DFT results

KBa4Be4V2O6(BO3)4ICl2 (P42nm, #102) by DFT-PBEsol → volume 14.6 Å³/atom
Cd2AuGaTe4 (I-42m), temperature: 300, bands: hse06, carriers: electrons, doping: 19 by perturbation theory (r2SCAN) → electronic permittivity, as AMSET was given it 10.6
YbNiSi2 (Cmcm, #63), (110) facet, non-spin-polarized by DFT-r2SCAN → surface energy 1.46 J/m2
LiYMg18Se20 (P3m1, #156) by r2SCAN+rVV10 → density 4.24 g/cm³, energy above competing phases 22 meV/atom, cohesive energy 3.81 eV/atom
yttrium monoaluminate (P63cm, #185), wavelength: 193, thickness: 2000, diameter: 50, bias: 3, gap: HSE06, bands: semilocal by a photodiode's simulation (drift-diffusion, with HSE06's gap and AMSET on r2SCAN's bands) → photodiode bandwidth 9.26 GHz, quantum efficiency at 193 nm 100 %, bandwidth-efficiency product 9.26 GHz, saturation current density 948.3 A/cm²
ZnBe2O3 (Imm2, #44) by DFT-HSE06 → calculated least direct gap 5.18 eV, density 4.43 g/cm³, energy above competing phases 69 meV/atom
Cs2ZnSnS4 (C2/c) by DFT-HSE06 → calculated band gap 2.57 eV
LiVO3 (R3c) by DFT-r2SCAN → density 3.73 g/cm³, energy above competing phases 26 meV/atom, cohesive energy 5.46 eV/atom; vs measured: LiVO3 (monoclinic, C2/c): density = 3.0005 g/cm³